Simulation summary

r2SCAN+rVV10 gives the P4/nmm ZrS(001)/Fm-3m HfB12(100) interface a work of separation (WoS) of 2.00 J m⁻², a smallest cross-interface atomic separation of 1.99 Å and a contact potential difference Φ(film) − Φ(substrate) of -1.38 eV.